[transition-state theory on ωB97M-V//r²SCAN+rVV10] methylated amorphous SiO2 with 2.8 × 10¹⁴ Si-CH3/cm² and 1.4 × 10¹⁴ OH/cm² (SiOCH model), reaction Ru(tmm)(CO)3 → Ru(tmm)(CO)2* + CO (Ru(tmm)(CO)3 = tricarbonyl(trimethylenemethane)ruthenium) at a full inhibitor layer of (dimethylamino)trimethylsilane (bound by SiMe3(NMe2) + H* → SiC3H9* + C2H7N; 0.7 per nm²), 10 Pa gas pressure, 1.45 nm² cell (remark: not checked against measurements; one patch of a glass that a learned potential made; the slab may have a lower form; with estimated vibrations): log10 of the net rate per site in s⁻¹ at 150 °C, ignoring competing reactions = -13.9, log10 of the net rate per site in s⁻¹ at 250 °C, ignoring competing reactions = -11.3, log10 of the net rate per site in s⁻¹ at 350 °C, ignoring competing reactions = -9.6
[transition-state theory on ωB97M-V//r²SCAN+rVV10] amorphous Si3N4 with surface densities of 4.3 NH2 and 4.3 NH per nm², reaction N-H* + Hf(OtBu)4 → N-Hf(OtBu)3* + tBuOH (Hf(OtBu)4 = tetrakis(tert-butoxo)hafnium) at a full inhibitor layer of acetylacetone (enol) (bound by Hacac + NH2* → C5H7O2* + NH3; 3.4 per nm²), 10 Pa gas pressure, 1.16 nm² cell (remark: not checked against measurements; crowded by its periodic images; from a constrained structure, not a true saddle; its edge-sharing tetrahedra may be unusually reactive; one patch of a glass that a learned potential made; other bonds change too; the final products' energy is unknown; the slab has a lower form; with estimated vibrations): log10 of the net rate per site in s⁻¹ at 150 °C, ignoring competing reactions = -86.7, log10 of the net rate per site in s⁻¹ at 250 °C, ignoring competing reactions = -71.4, log10 of the net rate per site in s⁻¹ at 350 °C, ignoring competing reactions = -61.1
[transition-state theory on ωB97M-V//r²SCAN+rVV10] amorphous HfO2 with 6.7 OH per nm², reaction O-H* + HfI4 → O-HfI3* + HI at a full inhibitor layer of trimethoxy(propyl)silane (bound by Si(nPr)(OMe)3 + H* → SiC5H13O2* + CH4O; 2.5 per nm²), less one molecule per cell,, 1.19 nm² cell, gas at 10 Pa (remark: not checked against measurements; from a constrained structure, not a true saddle; one patch of a glass that a learned potential made; the constraint may raise the top; the true top may be higher; with estimated vibrations): log10 of the net rate per site in s⁻¹ at 150 °C, ignoring competing reactions = -3.5, log10 of the net rate per site in s⁻¹ at 250 °C, ignoring competing reactions = -0.4, log10 of the net rate per site in s⁻¹ at 350 °C, ignoring competing reactions = 0.8
[transition-state theory on r²SCAN+rVV10] bare W(110), reaction [C2H5O]* + Ru(EtCp)2 → EtCp* + [C2H5O]Ru(EtCp) (Ru(EtCp)2 = bis(ethylcyclopentadienyl)ruthenium) at a full inhibitor layer of ethanol (bound by EtOH → C2H5O* + ½ H2; 6.7 per nm²), less one molecule per cell,, 1.48 nm² cell, gas at 10 Pa (remark: not checked against measurements; an inhibitor lifts off the surface, over an unknown barrier; from a constrained structure, not a true saddle; includes a rearrangement of the surface; the final products' energy is unknown; the reference layer relaxed to a lower form; the top may be a constrained point on the way into the layer; with estimated vibrations): log10 of the net rate per site in s⁻¹ at 150 °C, ignoring competing reactions = -29.8, log10 of the net rate per site in s⁻¹ at 250 °C, ignoring competing reactions = -24.5, log10 of the net rate per site in s⁻¹ at 350 °C, ignoring competing reactions = -20.8